First-principles data

## orthorhombic Ag₄Co (Ibam), +0.75% uniaxial strain parallel to [100]
MS1 results
near-Fermi-level density of states (DOS, window half-width ≈ 0.2 eV): 0.367 states/eV per atom
electron spin polarization in an energy window around EF: -22.54 %
maximum spin magnetic moment on a single atom: 1.998 μ_B

## tetragonal Yb₄SiSe₃ (I4/mmm)
PBEsol results
mean atomic volume: 23.5 Å³ per atom

## monoclinic Sc₅GeSeS₄ (C2/m), +1.2% (010) biaxial strain
r2SCAN+SOC results
near-Fermi-level density of states (DOS, window half-width ≈ 0.4 eV): 0.227 states/eV per atom

## orthorhombic C₁₃H₆F₃I₂N (P2₁2₁2₁)
HSE06+D3 results
electron band mass: 4.40 mₑ